Computed values

crystal & space group & system & theory & remark & result \\
\hline
cubic boron nitride & - & Cu interstitial defect, atoms exchanged with reservoirs of the pure elements & rev-vdW-DF2 with HSE06 band edges & a lower state may be missing; not checked against measurements & formation energy with Fermi level in mid gap 13.45 eV; most stable charge with Fermi level in mid gap 1 e \\
rhodium metal & Fm-3m & Cl interstitial defect & RPBE & not checked against measurements & formation energy relative to that of Cl's most stable site 2.26 eV \\
a-InGaZnO (In:Ga:Zn = 1:3:6) & - & Zn atom (bonded to 4 O at 1.92 to 2.09 Å), defect-free, melt-quenched sample 3 & r2SCAN & such values missed their lab check; a learned potential made the glass & quadrupole coupling C_Q of ⁶⁷Zn -24.3 MHz; field-gradient asymmetry η 0.60 \\
Cd diffusion along the Σ9 (221)[1-10] symmetric tilt grain boundary in fcc Cu & - & - & RPBE & the same calculation in r2SCAN missed its lab check; may depend on the cell's width & activation energy in the easiest direction minus the bulk's -0.79 eV; activation energy in the easiest direction minus the bulk's, plus the segregation energy -1.17 eV \\
adlayer of tmeda on Co(0001) & - & 0.85 nm² cell, tmeda: tetramethylethylenediamine & r2SCAN+rVV10//rev-vdW-DF2 & not checked against measurements & mean adsorption energy per adsorbate (negative if bound) (1.2 per nm²) -1.78 eV; mean adsorption energy per adsorbate (negative if bound) (2.4 per nm²) -1.24 eV \\
Si(111):H with one H on every atop site & - & band of the antisymmetric Mo-O stretch of O bonded to Mo (one mode per cell) at the reacting site after the step Si-H* + MoO2Cl2 → Si-MoO2Cl* + HCl, cell area 1.2 nm² & rev-vdW-DF2 & the product may have lower forms & harmonic wavenumber 945 cm-1 \\
Ni2Si & Pnma & O migration by the interstitial mechanism, at the highest saddle for diffusion along [010], O next to 1 Si and 2 Ni & r2SCAN & - & vibrational energy ħω of O in the fixed host (lower of two modes across the path) 52 meV; vibrational energy ħω of O in the fixed host (higher of two modes across the path) 86 meV \\
cobalt at the coincidence-lattice interface of copper (111) with the (0001) face of β-phase Si3N4 & - & area per solute 0.50 nm², supercell with 9:1 surface cells, rotation angle 0°, in-plane strains in Si3N4 of -0.3% and -0.3% & RPBE & not checked against measurements; an idealized interface, with no sites tried inside the Si3N4 & segregation energy from a substitutional site in bulk Cu (negative if bound) (most stable site) -0.36 eV \\
wurtzite-type GaN with indium substituted on 33.3% of the cation sites & - & (0001) epitaxial film, -2% biaxial strain, alloy modeled by one Ga32In16N48 SQS, polarization reversal of 48 formula units along the lowest path found without constraints & LDA & not checked against measurements & switching barrier 120.7 meV per formula unit \\
amorphous SiO2 dried to 1.4 free OH per nm², with strained Si atoms exposed & - & reaction HfCl4 → HfCl3* + Cl*, 1.45 nm² supercell & ωB97M-V//r2SCAN+rVV10 & not checked against measurements; one patch of a glass that a learned potential made; other bonds change too; the slab has a lower form & reaction energy (from the separated reactants to the adsorbed products) -2.48 eV \\
initially bare wurtzite ZnO(10-10) with 4.5 × 10¹⁴ O cm⁻² each replaced by 2 Cl & - & 1.34 nm² surface cell & r2SCAN+rVV10 & a rebuilt layer, which a real surface needn't reach & mean Bader charge before the modification (lifted surface Zn bonded to 3 Cl of the added atoms) 1.24 e; mean Bader charge after the modification (lifted surface Zn bonded to 3 Cl of the added atoms) 1.21 e \\
the aqueous cleavage of the Ge-O bond of Ge(OH)3-OGe(OH)3 (a cluster model of GeO2) by NH3 & - & 3 further explicit waters, etchant at 1 mol/L, associative path & r2SCAN-D4/SMD//B3LYP-D4 & this method missed its lab check & Gibbs energy barrier at 25 °C (largest rise from the reactants or any minimum reached first) 43.7 kJ/mol; log10 of the Eyring rate per bond in s⁻¹ (25 °C, 1 mol/L of etchant) 5.1 \\
gas-phase ion-pair formation e⁻ + NHtBu → NtBu⁺ (rearranged) + H⁻ + e⁻ & - & parent molecule: tert-butylaminyl radical & r2SCAN-D4//ωB97X-D3(BJ) & not checked against measurements & thermochemical threshold energy at 0 K 8.80 eV \\
reaction WH2(Cp)* → WH2* + (Cp)* on W(110) & - & - & RPBE//rev-vdW-DF2 & DFT didn't follow the whole path & activation barrier from the adsorbed reactant 2.11 eV \\
freestanding (001)-oriented monoclinic HfO2 (P21/c) thin film with a thickness of 6 cation layers & - & 2×1 cell, bare, doped with 2 Al for Hf and 1 O vacancy per 53 Å² cell, dopants in the second cation layer & r2SCAN on r2SCAN+rVV10 geometries & not checked against measurements & solution energy (taking up corundum and giving off monoclinic HfO2) 0.951 eV per Al; change on doping in the vacuum-level step (face near the dopants minus far face) -0.10 eV \\
PH3 on an otherwise clean Ru(0001) surface & - & non-dissociative adsorption, θ = 0.99 nm⁻² & r2SCAN+rVV10 & at best metastable, as a reacted form is lower in r2SCAN+rVV10 & net Bader charge on the adsorbate 0.15 e; work function change on adsorption -0.61 eV \\
wurtzite-structure GaN containing 8.33 at.% lithium and 8.33 at.% niobium relative to total cations & - & unstressed single-domain crystal, disorder represented by a single Ga40Li4Nb4N48 quasirandom cell & r2SCAN & not checked against measurements & elastic constant C11 303 GPa; elastic constant C12 124 GPa; elastic constant C13 89 GPa; elastic constant C33 287 GPa; elastic constant C44 82 GPa \\
a-InZnO (In:Zn = 1:3) & - & O atom (bonded to 2 In and 2 Zn; 3.25 Å from the defect) at an O vacancy holding one H (charge +1; as H on metal; the missing O was bonded to 1 In and 3 Zn; nearest metals Zn at 1.9 Å, Zn at 2.0 Å, In at 2.3 Å, Zn at 2.4 Å and Zn at 3.1 Å) & LAK on r2SCAN geometries & such values missed their lab check; a learned potential made the glass; the sign means little, as η is near 1 & quadrupole coupling C_Q of ¹⁷O 1.39 MHz \\
the aqueous cleavage of the Ge-H bond of GeH(GeH3)(OH)-H (a cluster model of germanium) by HF2⁻ & - & 3 further explicit waters, etchant at 1 mol/L, direct path with no adduct & ωB97M-V/C-PCM//B3LYP-D4 & this method missed its lab check; the change with temperature is unreliable; ωB97M-V's barriers for Ge and SiGe are far above those from measured etch rates & log10 of the Eyring rate per bond in s⁻¹ (80 °C, 1 mol/L of etchant) -6.3 \\
PhSH adsorbed on amorphous Si3N4 with 4.3 NH2 and 4.3 NH per nm² & - & non-dissociative adsorption, θ = 0.86 nm⁻² & r2SCAN+rVV10 & not checked against measurements; one small patch, and a learned potential made the glass; the surface is metastable, as it has a lower form & adsorption energy (negative if bound) -0.82 eV \\
non-polar orthorhombic (Pbcn) HfO2 with Y on 12.5% of the cation sites and Nb on 12.5% of the cation sites & - & stress-free, one quasi-random Hf24Y4Nb4O64 cell & r2SCAN+rVV10 & not checked against measurements & shortest edge of the pseudocubic cell 4.944 Å; middle edge of the pseudocubic cell 5.209 Å; longest edge of the pseudocubic cell 5.701 Å \\
dissociation of adsorbed AlH(N(CH3)2) into adsorbed AlH and adsorbed N(CH3)2 on Mo(110) & - & - & r2SCAN+rVV10//rev-vdW-DF2 & this method puts whole depositions too far uphill; a bond is so stretched that an adsorbate may be little more than its pieces & reaction energy (each species adsorbed separately) 0.01 eV \\
vacuum-separated Hf0.5Zr0.5O2 (001) slab containing 6 cation planes and constructed from the non-centrosymmetric orthorhombic structure (space group Pca2_1) & - & P ∥ c, alternating Hf/Zr planes, 3 H2O(ads) per face and 1 H⁺ moved (P+ face → P− face) per 26 Å² & r2SCAN+rVV10 & not checked against measurements & surface stress along the cell's 5.04 Å edge (positive if tensile) 0.00 N/m; surface stress perpendicular to the cell's 5.04 Å edge (positive if tensile) -1.54 N/m; magnitude of the shear surface stress along the cell's 5.04 Å edge 0.45 N/m \\
aqueous cleavage of the Si-O bond of Si(OH)-O at a corner of the cage Si4O6, whose other corners bear H (a cluster model of SiO2) by water & - & alt. to lowest path found, associative mechanism, pure H₂O, 3 additional explicit H₂O & LC-ωPBE-D3(BJ)/SMD//B3LYP-D4 & this method missed its lab check & Gibbs energy barrier at 25 °C (largest rise from the reactants or any minimum reached first) 66.8 kJ/mol \\
the gas-phase dissociative electron attachment e⁻ + AlMe3(NHMe2) → AlMe3⁻ + HNMe2 & - & - & B2GP-PLYP-D3(BJ)//ωB97X-D3(BJ) & not checked against measurements & thermochemical threshold energy at 0 K 1.30 eV \\
gas-phase ion-pair formation e⁻ + HfMeCl2 → HfCl2⁺ + CH3⁻ + e⁻ & - & - & CCSD(T)//ωB97X-D3(BJ) & not checked against measurements & thermochemical threshold energy at 0 K 10.60 eV \\
gas-phase reaction ZrCp2Me2 + NH3 → ZrCp2Me(NH2) + CH4 & - & - & transition-state theory on CCSD(T)//PBE0-D3(BJ) & not checked against measurements; the barrier from the reactants' complex may be much higher & log10 of the rate per molecule in s⁻¹ under 100 Pa of the co-reactant (200 °C) -6.1; log10 of the rate per molecule in s⁻¹ under 100 Pa of the co-reactant (300 °C) -4.8; log10 of the rate per molecule in s⁻¹ under 100 Pa of the co-reactant (400 °C) -3.7 \\
divanadium nitride & P-31m & Cu diffusion via vacancies, substituting for V, as a complex with a vacant V site & PBEsol on r2SCAN geometries & not checked against measurements; activation energies built on it missed their lab check & migration barrier (within the (001) plane) 2.84 eV; upper bound on the migration barrier (in all three dimensions) 2.91 eV; top of the highest hop in which the guest moves (above the lowest guest-vacancy pair) 0.86 eV \\
pyrrole adsorbed on hydroxylated monoclinic HfO2(-111), with 2.3 terminal OH and 2.3 bridging OH per nm² & - & non-dissociative adsorption, θ = 0.76 nm⁻² & r2SCAN+rVV10 & - & deformation energy of the surface 0.22 eV; deformation energy of the adsorbate 0.09 eV; interaction energy of the deformed adsorbate and surface -1.40 eV; nonlocal dispersion term of the adsorption energy -0.39 eV \\
gas-phase dissociation ZnCl(dmp) → ZnCl + dmp & - & dmp: 3-dimethylaminopropyl & r2SCAN-D4//ωB97X-D3(BJ) & not checked against measurements & bond dissociation energy at 0 K 3.38 eV \\
a-InGaZnO4 (cooling rate 3 K/ps) & - & O atom (bonded to 2 In, 1 Ga and 1 Zn; 3.87 Å from the defect) at an O vacancy (charge +2; the missing O was bonded to 1 In, 1 Ga and 2 Zn; nearest metals Zn at 2.2 Å, In at 2.5 Å, Ga at 2.7 Å, Zn at 3.0 Å and In at 3.5 Å) & r2SCAN & not checked against measurements; a learned potential made the glass; includes a lasting rearrangement of the glass; without the cell's charged background, about 0.2 eV higher per unit of positive charge; with the core hole its sign may differ & initial-state O 1s binding-energy shift (relative to its element's mean in the defect-free film) 0.40 eV; initial-state O 1s binding-energy shift (relative to the same atom without the defect) 0.09 eV \\
Ga2O3 with an amorphous structure & - & O atom (bonded to 3 Ga; 2.88 Å from the defect) at interstitial H (charge -1; as H on metal; nearest metals Ga at 1.5 Å, Ga at 2.7 Å, Ga at 2.9 Å, Ga at 3.1 Å and Ga at 3.4 Å) & r2SCAN & not checked against measurements; a learned potential made the glass; usually not the lowest form at this charge; without the cell's charged background, about 0.2 eV higher per unit of positive charge; with the core hole its sign may differ & initial-state O 1s binding-energy shift (relative to its element's mean in the defect-free film) -0.22 eV; initial-state O 1s binding-energy shift (relative to the same atom without the defect) -0.09 eV \\